First-principles data

[r2SCAN with HSE06's shift] amorphous tantalum hafnium lanthanum oxide (Hf/(Ta+Hf+La) = 0.29, La/(Ta+Hf+La) = 0.07) (remark: a learned potential made the glass): computed Tauc-plot optical bandgap = 4.82 eV, refractive index n at λ = 633 nm = 2.099
[r2SCAN with HSE06's shift] a-Se-Ge-As (16 at.% Ge and 11 at.% As, balance Se) (remark: a learned potential made the glass; this method failed a lab check: Tauc gap, between like materials): computed Tauc-plot optical bandgap = 1.64 eV
[r2SCAN with HSE06's shift] amorphous Si56Mg38Al6 oxide (remark: a learned potential made the glass): computed Tauc-plot optical bandgap = 6.04 eV, refractive index n at λ = 633 nm = 1.584
[r2SCAN with HSE06's shift] amorphous tantalum titanium oxide (Ti/(Ta+Ti) = 0.31) (remark: a learned potential made the glass): computed Tauc-plot optical bandgap = 4.26 eV, refractive index n at λ = 633 nm = 2.220
[r2SCAN with HSE06's shift] amorphous Ge41Sb13Te25S21 (remark: a learned potential made the glass; this method failed a lab check: Tauc gap, between like materials): computed Tauc-plot optical bandgap = 0.464 eV
[r2SCAN with HSE06's shift] a-Se-Si (9 at.% Si, balance Se) (remark: a learned potential made the glass; this method failed a lab check: Tauc gap, between like materials): computed Tauc-plot optical bandgap = 1.42 eV
[r2SCAN with HSE06's shift] amorphous Ti43Zr36Nb21 oxide (remark: a learned potential made the glass): computed Tauc-plot optical bandgap = 4.12 eV, refractive index n at λ = 633 nm = 2.283
[r2SCAN with HSE06's shift] amorphous aluminum titanium hafnium zirconium oxide (Ti/(Al+Ti+Hf+Zr) = 0.37, Hf/(Al+Ti+Hf+Zr) = 0.19, Zr/(Al+Ti+Hf+Zr) = 0.06) (remark: a learned potential made the glass): computed Tauc-plot optical bandgap = 4.31 eV, refractive index n at λ = 633 nm = 2.071
[r2SCAN with HSE06's shift] amorphous aluminum magnesium hafnium oxide (Mg/(Al+Mg+Hf) = 0.33, Hf/(Al+Mg+Hf) = 0.27) (remark: a learned potential made the glass): computed Tauc-plot optical bandgap = 5.80 eV, refractive index n at λ = 633 nm = 1.818
[r2SCAN with HSE06's shift] amorphous aluminum silicon phosphorus oxide (Si/(Al+Si+P) = 0.26, P/(Al+Si+P) = 0.19) (remark: a learned potential made the glass): computed Tauc-plot optical bandgap = 6.53 eV, refractive index n at λ = 633 nm = 1.559
[r2SCAN with HSE06's shift] amorphous Y57Sc43 oxide (remark: a learned potential made the glass): computed Tauc-plot optical bandgap = 5.43 eV, refractive index n at λ = 633 nm = 2.026
[r2SCAN with HSE06's shift] amorphous Zr47Al31Hf11Y11 oxynitride with 12% N (remark: a learned potential made the glass): computed Tauc-plot optical bandgap = 4.29 eV, refractive index n at λ = 633 nm = 2.113
[r2SCAN with HSE06's shift] amorphous silicon aluminum oxide (Al/(Si+Al) = 0.25) (remark: a learned potential made the glass): computed Tauc-plot optical bandgap = 6.78 eV, refractive index n at λ = 633 nm = 1.490
[r2SCAN with HSE06's shift] amorphous bismuth zirconium hafnium oxide (Zr/(Bi+Zr+Hf) = 0.35, Hf/(Bi+Zr+Hf) = 0.15) (remark: a learned potential made the glass): computed Tauc-plot optical bandgap = 3.41 eV, refractive index n at λ = 633 nm = 2.332
[r2SCAN with HSE06's shift] amorphous Sn52Si26Zr14Ga8 oxide (remark: a learned potential made the glass): computed Tauc-plot optical bandgap = 3.35 eV, refractive index n at λ = 633 nm = 1.931
[r2SCAN with HSE06's shift] amorphous Hf55Si16Al15Zr14 oxide (remark: a learned potential made the glass): computed Tauc-plot optical bandgap = 5.52 eV, refractive index n at λ = 633 nm = 1.986